According to r2SCAN, a dangling bond on a Ge atom back-bonded to three Ge atoms, with Cl added, near the interface between GeO2 and Ge(001) (depth in Ge = 0.8 Å, relative to interface 1) (remark: one site in one model; the site was built around H, so may be tight; a lower structure may be missing; not checked against measurements) has a detachment energy of chlorine as a free atom, with the charge state staying at 0 of 2.90 eV, an energy required to remove Cl as a free atom with EF at the top of the Ge valence band of 2.76 eV, an Eb vs. free Cl atom (EF at Ge midgap, positive if bound) of 2.62 eV and a Cl binding energy with respect to the isolated atom, Fermi energy at the conduction-band edge of Ge (positive if binding is favourable) of 2.49 eV.

According to HSE06, a Si dangling bond (backed by three C) with added Cl near the interface of nitrided SiO2 on the polar faces of 4H-SiC (0.7 Å into the 4H-SiC from interface 1, the Si face, (0001), of 4H-SiC against nitrided SiO2) (remark: one site in one model; the site was built around H, so may be tight; a lower structure may be missing; not checked against measurements) has a detachment energy of chlorine as a free atom, with the charge state staying at 0 of 4.14 eV, a binding energy relative to an isolated Cl atom (positive if bound) with the Fermi level at the 4H-SiC valence band maximum of 2.61 eV, an energy released on binding a free Cl atom with the Fermi level in the middle of the 4H-SiC band gap of 4.14 eV and an E_bind(Cl) (isolated-atom reference, exothermic positive, EF = E_CBM of 4H-SiC) of 3.84 eV.

According to r2SCAN, a gallium dangling bond back-bonded to three N atoms with an Cl atom added, near the interface of SiO2 on the polar faces of Al0.25Ga0.75N (site in Al0.25Ga0.75N, distance to interface 1 = 0.6 Å, Al0.25Ga0.75N(0001) metal face next to SiO2) (remark: one site in one model; the site was built around H, so may be tight; a lower structure may be missing; the passivant also bonds to other atoms; a nearby site is lower; a lower state of another sort isn't counted; not checked against measurements) has a detachment energy of chlorine as a free atom, with the charge state staying at -1 of 3.40 eV.

According to HSE06, a silicon dangling bond back-bonded to three N atoms with an Cl atom added, near the interface of Si3N4 on the polar faces of Al0.25Ga0.75N (1.0 Å into amorphous Si3N4 from interface 2 (N face, (000-1), of Al0.25Ga0.75N)) (remark: one site in one model; the site was built around H, so may be tight; a lower structure may be missing; not checked against measurements) has a detachment energy of chlorine as a free atom, with the charge state staying at 0 of 3.73 eV, a Cl binding energy Eb (free-atom reference, EF at the Al0.25Ga0.75N VBM, positive = bound) of 0.50 eV, a Cl binding energy relative to the gas-phase atom (positive when bound, EF midway between the VBM and CBM of Al0.25Ga0.75N) of 2.36 eV and an energy cost of removing the bound Cl as a free atom with EF at the conduction band edge of Al0.25Ga0.75N of 3.45 eV.

At the HISS level, an undercoordinated Si site (three C neighbors, one dangling bond) to which Cl has been added near the boundary between Al2O3 and 4H-SiC(0001) (0.9 Å deep in 4H-SiC, interface 1, Si-face (0001) 4H-SiC/Al2O3) (remark: one site in one model; the site was built around H, so may be tight; a lower structure may be missing; not checked against measurements) shows a detachment energy of chlorine as a free atom, with the charge state staying at 0 of 2.79 eV, a binding energy relative to an isolated Cl atom (positive if bound) with the Fermi level at the 4H-SiC valence band maximum of 0.82 eV, an energy released on binding a free Cl atom with the Fermi level in the middle of the 4H-SiC band gap of 2.66 eV and an E_bind(Cl) (isolated-atom reference, exothermic positive, EF = E_CBM of 4H-SiC) of 2.12 eV.

According to r2SCAN, an O vacancy with added Cl near the interface of HfSiO4 on Si(001) (0.4 Å into the amorphous HfSiO4 from interface 1, the upper (001) face of Si against HfSiO4) (remark: one site in one model; not checked against measurements) has an energy required to remove Cl as a free atom with EF at the top of the Si valence band of 3.02 eV, an Eb vs. free Cl atom (EF at Si midgap, positive if bound) of 2.65 eV and a Cl binding energy with respect to the isolated atom, Fermi energy at the conduction-band edge of Si (positive if binding is favourable) of 2.27 eV.

At the r²SCAN+rVV10 level, an O vacancy with added Cl near the interface of amorphous Al2O3 on monolayer MoS2 (1.5 Å into the amorphous Al2O3 from interface 1) (remark: one site in one model; includes a wider rearrangement of the stack; a lower structure may be missing; not checked against measurements) shows a ΔEb (positive if bound) vs. a free Cl atom, EF = Ev of monolayer MoS2 of 2.41 eV, a binding energy relative to a free Cl atom, positive if bound, Fermi level at the gap center of 1L MoS2 of 3.27 eV and a binding energy of Cl relative to the free atom (positive = bound), Fermi energy at the conduction band edge of monolayer MoS2 of 4.14 eV.

At the HSE06 level, an In dangling bond (backed by two P and one O) with added Cl near the interface of Al2O3 on In-terminated InP(001) (0.3 Å into the InP from interface 2, the lower cation-terminated (001) face of InP against Al2O3) (remark: one site in one model; the defect moves or rebonds away from this site; the site was built around H, so may be tight; a lower structure may be missing; the passivant also bonds to other atoms; not checked against measurements) shows a Cl binding energy Eb (free-atom reference, EF at the InP VBM, positive = bound) of 2.03 eV, a Cl binding energy relative to the gas-phase atom (positive when bound, EF midway between the VBM and CBM of InP) of 2.69 eV and an energy cost of removing the bound Cl as a free atom with EF at the conduction band edge of InP of 3.35 eV.